Simulation summary

According to r²SCAN, Y3U2Ru4 (C2/m) has a formation energy per atom of -0.45 eV/atom.

According to a search for surface states (r2SCAN+rVV10), wurtzite-derived magnesium germanium nitride (remark: may differ on a face or cut of like energy) has a calculated band gap of the surface at the semilocal level of 2.76 eV.

According to HSE, Na4BaTi2Si10B2O30 (P-1) has a calculated bandgap of 5.39 eV.

According to DD-r2SCANH with spin-orbit coupling, LiCaGaF6 (P-31c) has a calculated bandgap of 13.06 eV.